crystal & symmetry & method & result \\
\hline
CaPdCuZn & #160 & WC & density of states N(E) averaged over approximately E_F ± 0.2 eV 0.409 states/eV per atom; avg. Fermi velocity v_F 7.673 10⁵ m/s \\
ordered TaW0.5Mo1.5 & #38 & HSE06 & density of states N(E) averaged over approximately E_F ± 0.2 eV 0.421 states/eV per atom \\